DFT results

## cubic AlAs in F-43m, under a constant hydrostatic pressure of 4 GPa, in tension along [111], other stresses relaxed, stress and strain counted from the hydrostatic state
HSE06 on r2SCAN geometries results
remark: not checked against measurements
estimated ideal tensile strength σ_ideal at the r2SCAN peak-stress strain: 19.9 GPa

## TiN in Fm-3m, ordered alloy with Ir on 1 of 8 Ti sites, neutral Ti7IrN8 cell of symmetry Fm-3m, in tension along [100], other stresses relaxed
r2SCAN results
remark: not checked against measurements; earlier instabilities weren't tested; the pure host has one before its peak
theoretical tensile strength, taken at the first true-stress peak: 24.8 GPa
critical engineering strain ε_c at peak tensile stress: 22.5 %
relative change in theoretical tensile strength σ_th vs. the pure host: -27.0 %